{"compound": "single-layer AlGaSe2Te with the α-In2Se3 structure, layer sequence Se–Al–Te–Ga–Se from the bottom", "system": "geometry optimized from a polar guess, CN 4 metal at the bottom and CN 6 metal at the top", "method": "r²SCAN+rVV10", "remark": "not checked against measurements; rough, as the gap is nearly or fully closed; the polar form is unstable; another form is lower than the polar one", "Al-Se distance (Al with 4 neighbors) [Å]": 2.47, "Al-Te distance (Al with 4 neighbors) [Å]": 2.52, "Ga-Se distance (Ga with 6 neighbors) [Å]": 2.53, "Ga-Te distance (Ga with 6 neighbors) [Å]": 2.86}